Computed values

At the PET-OMAD-S (machine-learned potential) level, a chalcopyrite copper aluminum disulfide(110) slab (3.7-Å-thick slab) shows a γ_surf of 0.48 J/m2.
At the WC level, monoclinic PtIrPd2Ge2Si2 in No. 6 shows a theoretical energy gap of 0.00 eV.
According to LDA, CuPt-ordered In0.5Ga0.5Sb has an a-axis lattice constant of 4.409 Å, a c lattice constant of 21.65 Å, a D_calc of 5.851 g/cm³, a ⟨d_NN⟩ of 2.661 Å and a minimum interatomic distance of 2.616 Å.
At the PBE level, a hexagonal zirconium ruthenium phosphide(10-10) slab (16.7-Å-thick slab) (remark: doubtful: it includes the strain energy of another functional's geometry) shows a γ_surf of 2.24 J/m2.
At the HSE06 level, a sheet of SnSSe (remark: doubtful) shows an ionisation energy of 6.83 eV.
According to PBE, trigonal Na3Cl2I in No. 164 (remark: without LO-TO splitting) has a top zone-centre optical mode of 206 cm⁻¹.
At the LDA level, a gallium-for-germanium substitution (Ga_Ge) (site 1 of 2) in monoclinic SnGe2Sb2Te6 in No. 8 (1 out of 6) shows a mean density of states in a window of roughly ±0.4 eV centred on E_F of 0.208 states/eV per atom.
According to r2SCAN, the neutral antimony vacancy (V_Sb) (site 1 of 3) in a sheet of BiSb3Se4Te2 (calculated in a cell of 20 atoms) (remark: doubtful) has an E_vac − E_F of 5.86 eV.